| compound | system | theory | remark | Co 2p3/2 core-level shift with respect to the substrate line [eV] |
|---|---|---|---|---|
| bare Co(0001) slab | surface Co atom (bonded to 9 Co, and to Cl and W of the adsorbate; 0.1 Å above the adsorbate-free surface's top heavy atom; one of 2 alike) beside reacted WOCl4 (split into Cl3OW (on Co) and Cl (on Co)), adsorbed at an areal density of 1.19/nm² | PBEsol ΔSCF on r2SCAN+rVV10 geometries | its lab check passed, but had no case like this; other products may be lower; about the mean of a spin-split line | -0.24 |